Calculated properties

PBE+D3(BJ) predicts that TaVO$_{5}$ (P2$_{1}$/m) (shear strain of +2.4% between the [100] and [010] directions) (remark: doubtful: the cell may not be fully relaxed) has a hole mass (harmonic mean over directions) of 2.618 m_e, an energy relative to the unstrained cell of 1.388 meV/atom and a shear stress of 1.531 GPa.